Q: What does PBE0-D3(BJ)//ωB97X-D3(BJ) give for the gas-phase protolysis W(CH3)6 + HI → W(CH3)5I + CH4 (remark: the same calculation in ωB97M-V missed its lab check on activation energies)?
A: The enthalpy of activation at 298 K (singlet pathway, from separated reactants) is 30.5 kJ mol⁻¹.

Q: What does r²SCAN-D4//ωB97X-D3(BJ) give for the gas-phase silylation Cu(dmap)2 + SiH2Cl2 → Cu(SiHCl2)(dmap) + Hdmap (Hdmap: 1-dimethylamino-2-propanol, dmap: 1-dimethylamino-2-propoxide) (remark: not checked against measurements)?
A: The transition-state enthalpy (298 K, doublet, step 1 of 2) relative to infinitely separated reactants is 28.3 kJ mol⁻¹.